| Compound | Space group | System | Method | Remark | Result |
|---|---|---|---|---|---|
| C15 CaPt2 | - | - | DFT (LDA) | - | DOS within ~0.2 eV of EF 0.722 states/eV per atom |
| orthorhombic TiTaGe4 (titanium tantalum germanide) | F222 | - | DFT-r2SCAN | - | DOS within ~0.2 eV of EF 0.318 states/eV per atom |
| Zn3As2 | Pn-3m | - | DFT-PBE | doubtful | DOS within ~0.2 eV of EF 0.165 states/eV per atom |
| trigonal ordered Ta0.5Nb0.5C | P3m1 | fixed TaNbN2 cell | DFT-PBEsol | - | DOS within ~0.2 eV of EF 0.672 states/eV per atom; avg. Fermi velocity vF 4.052 10⁵ m/s |
| AgIn | P4/mmm | - | rSCAN | - | DOS within ~0.2 eV of EF 0.331 states/eV per atom; avg. Fermi velocity vF 12.92 10⁵ m/s |
| monoclinic ordered Si2.5Ge0.5C2 | Cm | uniaxial [100] strain of +1% | DFT-PBE | - | DOS within ~0.2 eV of EF 0.100 states/eV per atom; strain energy per atom 1.319 meV/atom; uniaxial stress (tension positive) 3.381 GPa |
| cubic Sc-Ta-V compound ScTaV4 | F-43m | - | rSCAN | - | DOS within ~0.2 eV of EF 2.279 states/eV per atom |
| trigonal BaGa2H2 (barium gallium hydride) | P-3m1 | uniaxial [0001] strain of +1.5% | vdW-DF-cx | - | DOS within ~0.2 eV of EF 0.053 states/eV per atom; strain energy per atom 0.725 meV/atom; uniaxial stress (tension positive) 0.878 GPa |
| tetragonal Mn-Pd-Ni compound MnPdNi2 | P4mm | - | DFT-PBE | - | DOS within ~0.2 eV of EF 1.135 states/eV per atom; electron spin polarization in an energy window around EF -64.25 %; largest on-site spin moment 3.683 Bohr magnetons |
| tetragonal N2SSeTi | I-4m2 | fixed HfSeN2S cell | DFT-PBEsol | - | DOS within ~0.2 eV of EF 0.705 states/eV per atom |
| cubic elemental tin (Sn) | Pm-3m | at 2 GPa | revPBE | - | DOS within ~0.2 eV of EF 0.522 states/eV per atom; avg. Fermi velocity vF 13.85 10⁵ m/s |
| cubic Li-Ca-Cu-Al compound LiCaCuAl | F-43m | fixed LiCaAgAl cell | DFT-PBEsol | - | DOS within ~0.2 eV of EF 0.616 states/eV per atom; avg. Fermi velocity vF 4.252 10⁵ m/s |
| hexagonal Au-Ag-Sn compound Au2AgSn | P-6m2 | biaxial ε∥ = -2%, (0001) plane | DFT (LDA) | - | DOS within ~0.2 eV of EF 0.424 states/eV per atom; mean in-plane stress σ∥ (positive = tensile) -1.303 GPa |
| tetragonal ordered Zn0.5Cd0.5O | P4/mmm | under biaxial strain of +3.6% in the (100) plane, other dimensions fixed | rev-vdW-DF2+U | - | DOS within ~0.2 eV of EF 0.129 states/eV per atom; strain energy per atom 28.49 meV/atom; mean in-plane stress σ∥ (positive = tensile) 10.41 GPa |
| monoclinic Hf2ZrMoN4 (hafnium zirconium molybdenum nitride) | P2/m | - | PW91 | - | DOS within ~0.2 eV of EF 0.267 states/eV per atom |
| tetragonal SrPdZnGe2 (strontium palladium zinc germanide) | I-4m2 | uniaxial [100] strain of -1.5% | DFT-PBEsol | - | DOS within ~0.2 eV of EF 0.325 states/eV per atom; strain energy per atom 1.545 meV/atom; uniaxial stress (tension positive) -1.756 GPa |